Simulation summary

DFT (r2SCAN) gives monoclinic SnBi2S5 (P2_1/m) an average volume per atom of 28.3 A^3/atom. DFT (r2SCAN) predicts that SrCu2O3 (I41/amd) has a ρ_calc of 5.43 g/cc, a decomposition energy (negative if stable) of 84 meV per atom and a cohesive energy per atom of 4.48 eV atom⁻¹. r²SCAN+rVV10 gives monoclinic ZnCuMnP2 (P2/m) an average volume per atom of 15.3 A^3/atom. DFT (r2SCAN) gives the (021) orthorhombic Os2V2H3 surface (Pbam) a work function of 4.36 eV.